First-principles data

HSE06 + transition-state theory with a kT/h prefactor gives three-coordinated Si defect (2 × Si, 1 × O neighbors) near the interface of Si(001) with Al<sub>2</sub>O<sub>3</sub> (0.6 Å into the Si from interface 2, the lower (001) face of Si against Al2O3, total charge +1, reaction: Si-H + H in a bond of the channel → bare Si + H2) (remark: one path at one site in one model; this method missed its lab check) a log10 of the zero-point-corrected forward rate per second (at 125 °C) of 1.3, a log10 of the zero-point-corrected forward rate per second (at 400 °C) of 6.3, a log10 of the zero-point-corrected reverse rate per second (at 125 °C) of 2.2 and a log10 of the zero-point-corrected reverse rate per second (at 400 °C) of 6.8. LAK on r2SCAN geometries predicts that an O atom (bonded to 1 In, 1 Ga and 1 Zn; 2.65 Å from the defect) at an O vacancy holding two H (charge +2; as one H on metal and a hydroxyl; the missing O was bonded to 1 In, 1 Ga and 2 Zn; nearest metals Ga at 1.9 Å, Zn at 2.1 Å, Zn at 2.5 Å, In at 2.6 Å and Ga at 3.5 Å) in a-InGaZnO<sub>4</sub> (cooling rate 3 K/ps) (remark: such values missed their lab check; a learned potential made the glass; includes a lasting rearrangement of the glass) has a quadrupole coupling C_Q of ¹⁷O of 5.90 MHz. r2SCAN+rVV10 gives a freestanding (011)-oriented Hf<sub>0.5</sub>Zr<sub>0.5</sub>O<sub>2</sub> thin film 8 cation layers thick, cut from the ferroelectric orthorhombic Pca2_1 phase (polar axis c, Hf and Zr in alternate planes, at +1.5% biaxial strain, with 1 × (OH⁻ added on the positive face and H⁺ added on the negative face) per 39 Å² cell) (remark: not checked against measurements) a mean bond length of O bound to 2 cations (at the polarization's negative face) of 2.06 Å, a mean Bader charge of O bound to 2 cations (at the polarization's negative face) of -1.31 e, a mean bond length of O bound to 3 cations (at the polarization's negative face) of 2.13 Å, a mean Bader charge of O bound to 3 cations (at the polarization's negative face) of -1.32 e, a mean bond length of OH bound to 2 cations (at the polarization's negative face) of 2.22 Å and a mean Bader charge of OH bound to 2 cations (at the polarization's negative face) of -0.71 e. transition-state theory on HSE06-D3(BJ)//r2SCAN+rVV10 gives the reaction O-AlMe2* + NH2 → O-AlMe(CH2)* + NH3 (hydrogen abstraction by a radical; following O-H* + AlMe3 → O-AlMe2* + CH4; the grafted Al is bonded to one O and one OH of the surface) on α-cristobalite SiO<sub>2</sub>(101) surface with 4.9 single silanol groups/nm² (computational cell spanning 1.63 nm^2) (remark: not checked against measurements; depends by tenths of an eV on whether the radical is hydrogen-bonded; depends on whether the radical takes a hydrogen bond) a log10 of the rate of crossing the barrier in s⁻¹ (from the gas at 1 Torr, per free site, 100 °C) of 3.8, a log10 of the rate of crossing the barrier in s⁻¹ (from the gas at 1 Torr, per free site, 200 °C) of 3.5, a log10 of the rate of crossing the barrier in s⁻¹ (from the gas at 1 Torr, per free site, 300 °C) of 3.3, a log10 of the rate of crossing the barrier in s⁻¹ (from the gas at 1 Torr, per free site, 400 °C) of 3.2, a log10 of the rate constant of crossing the barrier in s⁻¹ (from the adsorbed state, 100 °C) of 10.3 and a log10 of the rate constant of crossing the barrier in s⁻¹ (from the adsorbed state, 200 °C) of 10.6. ωB97M-V//ωB97X-D3(BJ) gives gaseous InF2Cl (name: chlorodifluoroindium) a In 5s share of the extra electron's orbital in the relaxed anion of 46 %, a In 5p share of the extra electron's orbital in the relaxed anion of 20 %, a F 2p share of the extra electron's orbital in the relaxed anion of 14 %, a Cl 3p share of the extra electron's orbital in the relaxed anion of 13 %, a share of the extra electron's orbital in the relaxed anion that lies outside the free atoms' occupied shells of 7 % and a root-mean-square radius of the extra electron's orbital in the relaxed anion of 1.9 Å. HISS predicts that substitutional molybdenum in cubic diamond (C) (total magnetization (μB): 2 for q = 0, 1 for q = -1) (remark: this method missed its lab check) has a transition level above valence band (0/-1) of 4.55 eV and a transition level below conduction band (0/-1) of 1.47 eV. r2SCAN+rVV10 predicts that Sr-substituted polar orthorhombic Hf<sub>0.75</sub>Zr<sub>0.25</sub>O<sub>2</sub> with Sr on 3.12% of cation sites and 1.56% of the O sites vacant to compensate it (zero pressure, one Hf<sub>23</sub>Zr<sub>8</sub>SrO<sub>63</sub> SQS) (remark: not checked against measurements) has a mean optical permittivity of 4.76. GGA-PBEsol gives the (21-34) twin boundary in WC-type TaN (remark: not checked against measurements; a lower structure may exist; the cut leaves faces that lie above the crystal's plain ones) a work of separation of 4.27 J/m². rev-vdW-DF2//r2SCAN+rVV10 gives B<sub>2</sub>H<sub>6</sub>/hydroxylated m-ZrO<sub>2</sub>(-111), bridging OH density 4.5 nm⁻² (intact molecule, surface coverage 0.75 nm^-2) (remark: not checked against measurements; at best metastable, as a reacted form is lower in r2SCAN+rVV10) an adsorption energy (negative if bound) of -0.46 eV. r2SCAN + spin-orbit coupling gives ZrRhP [Pnma] (r2SCAN structure, axes b < a < c) (remark: its Fermi surface is small, so slight doping could change this greatly) a ballistic conductance per area (across the (001) plane) of 0.0456 ×10¹⁵ S/m², a ballistic conductance per area (across the (100) plane) of 0.0437 ×10¹⁵ S/m², a ballistic conductance per area (across the (010) plane) of 0.0439 ×10¹⁵ S/m², a ballistic conductance per area (across the (110) plane) of 0.0437 ×10¹⁵ S/m², a ballistic conductance per area (across the (101) plane) of 0.0440 ×10¹⁵ S/m² and a ballistic conductance per area (across the (011) plane) of 0.0443 ×10¹⁵ S/m². HSE06-D3(BJ)//r2SCAN+rVV10 gives the reaction Mo(CO)6 → Mo(CO)5* + CO at a full inhibitor layer of HCOOH (bound by HCOOH + NH2* → CHO2* + NH3; 4.3 per nm²), less one molecule per cell, on amorphous Si3N4 with 4.3 NH2 and 4.3 NH per nm² (1.16 nm² cell) (remark: not checked against measurements; its edge-sharing tetrahedra may be unusually reactive; one patch of a glass that a learned potential made; the slab has a lower form) a transition-state energy (relative to the separated reactants) of 0.63 eV, an activation barrier (from the adsorbed state) of 1.33 eV, a shift of the transition-state energy by the inhibitor (inhibited less uninhibited surface, each at its best site) of 0.14 eV, a reaction energy (from the separated reactants to the adsorbed products) of -0.10 eV and a reaction energy (from the separated reactants to the separated products) of 0.18 eV. r2SCAN+rVV10 gives polar orthorhombic (Pca2_1) Hf<sub>0.5</sub>Zr<sub>0.5</sub>O<sub>2</sub>, Y on 3.12% of cation sites, Ga on 3.12% of cation sites, compensating O vacancies on 1.56% of O sites (unstressed, one Hf<sub>15</sub>Zr<sub>15</sub>YGaO<sub>63</sub> special quasi-random structure, single-domain, long axis labelled 1, positive 3 along the polarization relative to the fluorite parent phase) (remark: not checked against measurements) a piezoelectric constant e33 of -1.26 C/m², a piezoelectric constant e31 of -1.25 C/m², a piezoelectric constant e32 of -1.45 C/m², a piezoelectric constant e15 of -0.15 C/m² and a piezoelectric constant e24 of 0.74 C/m².